Simulation summary

formula & system & functional & remark & ¹¹⁵In quadrupolar coupling constant C_Q [MHz] \\
\hline
a-In-Zn-O (cation ratio In:Zn = 5:1) & In atom (bonded to 5 O at 2.04 to 2.18 Å), defect-free, quenched sample 3 & HSE06 on r2SCAN geometries & such values missed their lab check, which had only other elements; a learned potential made the glass & 117 \\
In-Ga-Zn oxide (amorphous, 3:1:1 metal atomic ratio) & In atom (bonded to 5 O at 2.03 to 2.59 Å), defect-free, quenched sample 8 & HSE06 on r2SCAN geometries & such values missed their lab check, which had only other elements; a learned potential made the glass & 262 \\